Calculated properties

r2SCAN+rVV10 gives C6H6FeN3O2S (space group P-1) an electron mass (at 2° from [1−10]) of 21 m_e.
r2SCAN+U gives hexagonal rubidium nickel trifluoride (space group #194) an electron mass (in the ab plane) of 4.7 m_e and an electron mass (along c) of 15 m_e.
r2SCAN+rVV10 gives RaSr4Cl10 (space group R-3m) an electron mass (in the ab plane) of 0.40 m_e and an electron mass (along c) of 0.59 m_e.
r2SCAN+rVV10 gives C13H13ClO5 (space group C2) an electron mass (along c) of 13 m_e.
r2SCAN+rVV10 predicts that Hg2BrCl (space group #107) has an electron mass (in the ab plane) of 0.94 m_e and an electron mass (along c) of 0.22 m_e.
r²SCAN gives BaIn2(P2O7)2 (space group #15) an electron mass (at 15° from a) of 0.48 m_e and an electron mass (across that direction) of 0.54 m_e.
r2SCAN+rVV10 gives C12H20N10O6Zn (space group #2) an electron mass (at 10° from a) of 12 m_e and an electron mass (at 21° from [011]) of 14 m_e.
r2SCAN+rVV10 predicts that AgBSe2 (space group #2) has an electron mass (at 3° from [111]) of 0.26 m_e, an electron mass (at 19° from [10−1]) of 0.54 m_e and an electron mass (at 13° from [01−1]) of 3.5 m_e.
r2SCAN+U predicts that BiVO3 (space group #14) has an electron mass (along b) of 3.0 m_e, an electron mass (at 10° from a) of 6.9 m_e and an electron mass (at 10° from the normal to the ab plane) of 13 m_e.
r2SCAN+U gives LaCoTeO6 (space group P312) an electron mass (in the ab plane) of 3.1 m_e and an electron mass (along c) of 13 m_e.
r2SCAN+rVV10 predicts that Cs2TlAs (space group #38) has an electron mass (along b) of 0.46 m_e, an electron mass (along a) of 0.73 m_e and an electron mass (along c) of 3.7 m_e.
r2SCAN+rVV10 gives PdSeS (space group #19) an electron mass (along b) of 0.32 m_e, an electron mass (along a) of 0.43 m_e and an electron mass (along c) of 0.99 m_e.
r²SCAN gives Ca4N2Te (space group Cmcm) an electron mass (along a) of 0.53 m_e, an electron mass (along b) of 0.61 m_e and an electron mass (along c) of 0.95 m_e.
r²SCAN predicts that NaSF5 (space group #62) has an electron mass (along b) of 4.1 m_e, an electron mass (along a) of 8.7 m_e and an electron mass (along c) of 14 m_e.
r2SCAN+rVV10 gives C6H10Ag2I2N2S2 (space group #2) an electron mass (at 12° from b) of 2.5 m_e, an electron mass (at 10° from the normal to the ab plane) of 4.4 m_e and an electron mass (at 16° from the normal to the bc plane) of 6.8 m_e.
r2SCAN+rVV10 gives BaHo2Te4 (space group #62) an electron mass (along b) of 0.22 m_e, an electron mass (along c) of 0.59 m_e and an electron mass (along a) of 1.0 m_e.